DFT results

Task: estimate the r²SCAN result for Mg6Se5S (C2/m, #12).
Answer: shear modulus 48 GPa and Young's modulus 116 GPa

Task: estimate the r²SCAN result for Sc2IrGa (Fm-3m, #225).
Answer: shear modulus 51 GPa and Young's modulus 135 GPa

Task: estimate the r²SCAN+U result for Li4Mn3O8 (C2/m, #12).
Answer: shear modulus 77 GPa and Young's modulus 188 GPa

Task: estimate the r²SCAN result for HfZr3O (C2/m, #12).
Answer: shear modulus 68 GPa and Young's modulus 174 GPa

Task: estimate the r²SCAN result for Mn3AlC (Pm-3m, #221).
Answer: shear modulus 79 GPa and Young's modulus 193 GPa

Task: estimate the r²SCAN result for MnPdSb6 (C2/m).
Answer: shear modulus 33 GPa and Young's modulus 82 GPa

Q: What does r²SCAN+rVV10 give for RbTlSiS3 (C2/m, #12)?
A: The shear modulus is 8 GPa and the Young's modulus is 22 GPa.

Q: What does r²SCAN+U give for Ti3V2O9 (C2/c)?
A: The shear modulus is 100 GPa and the Young's modulus is 260 GPa.

Q: What does r²SCAN give for Ba8Bi10O27 (R-3, #148)?
A: The shear modulus is 46 GPa and the Young's modulus is 119 GPa.

Task: estimate the r²SCAN+rVV10 result for PbAl2Te4 (P4/nbm, #125).
Answer: shear modulus 17 GPa and Young's modulus 43 GPa

Q: What does r²SCAN give for Pd?
A: The shear modulus is 58 GPa and the Young's modulus is 157 GPa.
Measurements on it find a shear modulus of 46.1 GPa (fcc) and a Young's modulus of 121 GPa (fcc, 293 K, dynamic).

Q: What does r²SCAN give for Cd4OS3 (Pmn21, #31)?
A: The shear modulus is 17 GPa and the Young's modulus is 46 GPa.